Simulation summary

formula & case & method & remark & result \\
\hline
I-covered Ir(111) at a coverage of 5.2 I atoms/nm², starting from the clean surface & 0.76 nm² cell & rev-vdW-DF2//r2SCAN+rVV10 & r2SCAN+rVV10 missed its lab check on level shifts & φ 4.12 eV; work function change relative to the unmodified surface -1.65 eV \\
B2 on Si-terminated MnP-type RhSi(011), axes b < a < c & - & RPBE//rev-vdW-DF2 & the same calculation in rev-vdW-DF2 missed its lab check & formation energy w.r.t. BH₃(g) + H₂(g) -0.23 eV \\